Calculated properties

the Si(NH₂)F₂-N(SiH₃)₂ cluster model of silicon nitride at the third transition state of Si–N cleavage by H₂F₃⁻(aq) (3 further explicit waters, etchant at 1 mol/L, associative path; at this point: Si-F forms and H transfer) was studied in B3LYP-D4/C-PCM, where its Si–N distance to the leaving group equals 1.739 Å, its abs(ν_imag) equals 48 cm⁻¹, its Si-F distance (forming bond) equals 2.740 Å and its angle between the incoming and leaving groups at the reaction center equals 175 °.

Within B3LYP-D4/C-PCM, the first intermediate in the aqueous cleavage of the Si-N bond of Si(NH2)2(OH)-N(SiH3)2 (a cluster model of silicon nitride) by HF2⁻ with NH4⁺ (3 further explicit waters, etchant at 1 mol/L, its parts already together, associative path; at this point: adduct) is found to have a Si–N distance to the leaving group of 1.764 Å, a new-bond length d(Si–F) of 1.736 Å and an angle between the newly bound group and the leaving group at the reaction center of 95 °.